Simulation summary

Q: What does GGA-PBEsol give for cobalt (P6_3/mmc) (under uniaxial strain perpendicular to (0001), in-plane lattice parameters fixed) (remark: past the first instability in PBEsol)?
A: The in-plane normal stress (along [2-1-10], at the highest stress, positive in tension) is 14.3 GPa, the in-plane normal stress (perpendicular to [2-1-10] in the plane, at the highest stress, positive in tension) is 14.3 GPa, the shortest Co-Co distance (among the unstrained crystal's neighbours, at the highest stress) is 2.46 Å and the longest Co-Co distance (among the unstrained crystal's neighbours, at the highest stress) is 2.84 Å.